DFT (r2SCAN) gives substitutional Ga on the Si site in hexagonal BaAlSi (P6̄m2) (dopant: Ga, 12.5%) a density of states within about 0.4 eV of the Fermi level of 0.476 states/eV per atom.
rev-vdW-DF2 predicts that hexagonal WTiSe₂Te₂ (P6̄m2) has a density of states within about 0.4 eV of the Fermi level of 0.549 states/eV per atom.
DFT (r2SCAN) predicts that substitutional Fe on the Ni site in tetragonal Co₃NiSi₈ (I4/mmm) (1 of 4 replaced) has a density of states within about 0.4 eV of the Fermi level of 0.294 states/eV per atom.
DFT-PBE predicts that neutral Sn on the Ge site in tetragonal La₄InSnGe₄ (P4/m) (30-atom supercell) has a density of states within about 0.4 eV of the Fermi level of 0.482 states/eV per atom.